{"formula": "a layer of atomic N on the Mo(111) surface", "case": "5.8 N atoms/nm²", "xc": "BEEF-vdW on rescaled rev-vdW-DF2 geometries", "remark": "the same calculation in rev-vdW-DF2 missed its lab check on pure metals", "layer adsorption energy per N atom, referenced to NH3(g) minus 3/2 H2(g), exothermic negative [eV]": -0.61}
{"formula": "monoclinic zirconium oxide", "sg": "P2_1/c", "case": "O-site C adjacent to O-site Cl, charge -2, spin 1/2, on the O site with 4 Zr at a mean 2.21 Å and the O site with 3 Zr at a mean 2.09 Å, about C1 symmetry, nucleus: Zr with 7 O at 2.06 to 2.28 Å, 3.11 Å from the atom with the most spin", "xc": "HSE06", "remark": "hardly checked against measurements for such a metal; the orbital term is left out, and may be large; the isotropic part lacks core polarization", "anisotropic component (A∥ − A_iso)/2 of the ⁹¹Zr hyperfine tensor [MHz]": -7.14}